DFT results

According to hybrid DFT (HSE06), Be on B's site next to C on N's site in BN (space group F-43m) (charge -1, spin 1/2, about C3v symmetry, nucleus: B with 4 N at 1.55 to 1.57 Å, 3.83 Å from the atom with the most spin, mean of 3 alike) (remark: in a test radical the isotropic part was over 25% off the all-electron value) has an a_iso(¹¹B) of 3.27 MHz and a ¹¹B anisotropic hyperfine constant b (A∥ = a + 2b) of 0.99 MHz.